Formula  Space group  Case  Functional  Remark  Result
a-In-Ga-O (cation ratio In:Ga = 2:1)  -  Ga atom (bonded to 4 O; 2.94 Å from the defect) at an O vacancy (charge +2; the missing O was bonded to 3 In; nearest metals In at 2.3 Å, In at 2.6 Å, Ga at 2.9 Å, In at 3.3 Å and Ga at 3.4 Å)  HSE06 on r2SCAN geometries  such values missed their lab check; a learned potential made the glass  ⁷¹Ga quadrupolar coupling constant C_Q 19.8 MHz
CHCO(ads) → CH(ads) + CO(ads) on Ir(100)  -  -  rev-vdW-DF2  -  stretched C–C distance of the dissociating bond in the transition state 1.86 Å; absolute value of the transition-state imaginary frequency, frozen slab 697 cm-1; net Bader charge on the adsorbate in the activated complex -0.47 e; ΔE_ZPE‡ for the forward reaction -0.08 eV
hexagonal wurtzite Al0.75Sc0.25N with 2.08% anion-site P doping  -  stress-free, one quasi-random Al36Sc12PN47 cell, lowest unconstrained path found for polarization reversal in 48 formula units  r2SCAN+rVV10  not checked against measurements  polarisation switching barrier 67.7 meV per formula unit
the aqueous conversion of [VO(HPO4)(H2O)4] (distorted octahedral, doublet, ligand bound by 1 phosphoryl O, protonated at phosphoryl O) to [VO(HPO4)(H2O)3] (octahedral, doublet, ligand bound by 2 phosphoryl O, protonated at phosphoryl O)  -  balanced by liquid water; ligand, in any protonation state: phosphate  PBE0-D3(BJ)/SMD//B3LYP-D4 with no outer waters  not checked against measurements  standard Gibbs free energy change at 25 °C -1.1 kJ mol⁻¹
F diffusion along the Σ5 (310)[001] symmetric tilt grain boundary in fcc Cu  -  -  PBEsol  the same calculation in r2SCAN missed its lab check  energy of the segregated solute minus that at its most stable site in bulk Cu -1.01 eV
amorphous InGaZnO4 with 6.9 OH per nm²  -  band of the bend of OH bonded to Ga and In (mixed with the bend of OH bonded to two Zn; the 3rd highest in wavenumber of 3 such; one mode per cell) at the reacting site after the step O-H* + AlMe3 → O-AlMe2* + CH4, 1.2 nm² cell  r2SCAN+rVV10  not checked against measurements; one small patch, and a learned potential made the glass; the product may have lower forms  IIR per cell (E ⊥ surface) 0.6 km/mol
HfZrO4  Pc  Hf-site Ti neighboring Zr-site Y, polar orthorhombic phase, Hf and Zr in alternate (001) planes, charge 0, spin 1/2, about C1 symmetry, nucleus: O with 2 Hf at 2.02 to 2.19 Å and 1 Zr at 2.16 Å, 4.96 Å from the atom with the most spin  PBEsol on HSE06 geometries  a lower, rearranged state exists  isotropic hyperfine interaction with the oxygen-17 nucleus -3.31 MHz; anisotropic ¹⁷O hyperfine coupling constant b (A∥ = a + 2b) -6.29 MHz; CQ(¹⁷O) 1.51 MHz; net unpaired spin inside the atomic Voronoi polyhedron 0.039 electrons
unpassivated (010) face of β-Ga2O3  -  ordered monolayer of the thiol C4H10S (R-SH → RS* + H*, R = butyl, H* on a surface anion), 1.46 molecules per nm², 1 per cell  BEEF-vdW on rev-vdW-DF2 geometries  this kind of calculation missed its lab check; such changes were mostly too negative  work function shift ΔΦ on coating (vacuum-level step, excluding band bending) -1.47 eV